DFT results

Crystal & Symmetry & System & Theory & N(E) within ~0.2 eV of EF [states/eV per atom] \\
\hline
BiSnIn(110) & #216 & thickness t = 10.3 Å & r2SCAN & 0.481 \\
ZnRu6V5(010) & #65 & thickness t = 6.3 Å & r2SCAN+SOC & 1.105 \\